ωB97X-D3(BJ) gives gaseous MoCl5(SH) (name: pentachloro(sulfanyl)molybdenum) a Hirshfeld charge on the Mo atom of 0.66 e, a least positive Hirshfeld charge on one Cl atom of -0.16 e, a most positive Hirshfeld charge on one Cl atom of -0.12 e and a Hirshfeld charge on the sulfanyl ligand of 0.00 e.
ωB97X-D3(BJ) predicts that gaseous MoCp2(NH2)2⁻ (doublet, anion of: diamidobis(cyclopentadienyl)molybdenum) (remark: a ground state's spin is unsure) has a Hirshfeld charge on the Mo atom of 0.54 e, a least positive Hirshfeld charge on one cyclopentadienyl ligand of -0.49 e, a most positive Hirshfeld charge on one cyclopentadienyl ligand of -0.40 e, a Hirshfeld charge on each amido ligand of -0.32 e, a Hirshfeld spin population on the Mo atom of 0.72 and a lowest Hirshfeld spin population on one cyclopentadienyl ligand of 0.06.
ωB97X-D3(BJ) predicts that gaseous Mo(NMe2)2⁻ (quartet, anion of: bis(dimethylamido)molybdenum) has a Hirshfeld charge on the Mo atom of -0.07 e, a Hirshfeld charge on each dimethylamido ligand of -0.47 e, a Hirshfeld spin population on the Mo atom of 2.90 and a Hirshfeld spin population on each dimethylamido ligand of 0.05.
ωB97X-D3(BJ) predicts that gaseous Mo(CO)3(CNMe)⁺ (doublet, cation of: tricarbonyl(methyl isocyanide)molybdenum) has a Hirshfeld charge on the Mo atom of 0.56 e, a least positive Hirshfeld charge on one carbonyl ligand of 0.02 e, a most positive Hirshfeld charge on one carbonyl ligand of 0.10 e, a Hirshfeld charge on the methyl isocyanide ligand of 0.31 e, a Hirshfeld spin population on the Mo atom of 0.75 and a lowest Hirshfeld spin population on one carbonyl ligand of 0.07.
ωB97X-D3(BJ) gives gaseous MoO2Cl(NH2)⁺ (doublet, cation of: amidochlorodioxomolybdenum) a Hirshfeld charge on the Mo atom of 1.03 e, a Hirshfeld charge on each O atom of -0.22 e, a Hirshfeld charge on the Cl atom of -0.03 e, a Hirshfeld charge on the amido ligand of 0.43 e, a Hirshfeld spin population on the Mo atom of -0.02 and a Hirshfeld spin population on each O atom of 0.03.
ωB97X-D3(BJ) gives gaseous MoF3⁻ (quintet, anion of: molybdenum trifluoride) (remark: a ground state's spin is unsure) a Hirshfeld charge on the Mo atom of 0.30 e, a Hirshfeld charge on each F atom of -0.43 e, a Hirshfeld spin population on the Mo atom of 3.67 and a Hirshfeld spin population on each F atom of 0.12.
ωB97X-D3(BJ) gives gaseous MoO2Cl(NEt2)⁺ (doublet, cation of: chloro(diethylamido)dioxomolybdenum) (remark: the ion is at best metastable) a Hirshfeld charge on the Mo atom of 0.97 e, a Hirshfeld charge on each O atom of -0.25 e, a Hirshfeld charge on the Cl atom of -0.07 e, a Hirshfeld charge on the diethylamido ligand of 0.59 e, a Hirshfeld spin population on the Mo atom of -0.01 and a lowest Hirshfeld spin population on one O atom of 0.00.
ωB97X-D3(BJ) gives gaseous MoBr2(CO)⁺ (quartet, cation of: dibromo(carbonyl)molybdenum) a Hirshfeld charge on the Mo atom of 0.73 e, a Hirshfeld charge on each Br atom of 0.02 e, a Hirshfeld charge on the carbonyl ligand of 0.22 e, a Hirshfeld spin population on the Mo atom of 2.44, a Hirshfeld spin population on each Br atom of 0.19 and a Hirshfeld spin population on the carbonyl ligand of 0.18.
ωB97X-D3(BJ) gives gaseous MoO2⁻ (quartet, anion of: molybdenum dioxide) a Hirshfeld charge on the Mo atom of 0.14 e, a Hirshfeld charge on each O atom of -0.57 e, a Hirshfeld spin population on the Mo atom of 2.92 and a Hirshfeld spin population on each O atom of 0.04.
ωB97X-D3(BJ) gives gaseous MoO2Me⁻ (triplet, anion of: methyldioxomolybdenum) (remark: a ground state's spin is unsure) a Hirshfeld charge on the Mo atom of 0.48 e, a Hirshfeld charge on each O atom of -0.56 e, a Hirshfeld charge on the methyl ligand of -0.37 e, a Hirshfeld spin population on the Mo atom of 1.84, a Hirshfeld spin population on each O atom of 0.04 and a Hirshfeld spin population on the methyl ligand of 0.09.
ωB97X-D3(BJ) predicts that gaseous MoCpCl⁺ (quartet, cation of: chloro(cyclopentadienyl)molybdenum) has a Hirshfeld charge on the Mo atom of 0.76 e, a Hirshfeld charge on the cyclopentadienyl ligand of 0.36 e, a Hirshfeld charge on the Cl atom of -0.12 e, a Hirshfeld spin population on the Mo atom of 2.73, a Hirshfeld spin population on the cyclopentadienyl ligand of 0.21 and a Hirshfeld spin population on the Cl atom of 0.05.
ωB97X-D3(BJ) gives gaseous MoMe(CO)3⁻ (singlet, anion of: tricarbonyl(methyl)molybdenum) a Hirshfeld charge on the Mo atom of 0.32 e, a Hirshfeld charge on the methyl ligand of -0.39 e and a Hirshfeld charge on each carbonyl ligand of -0.31 e.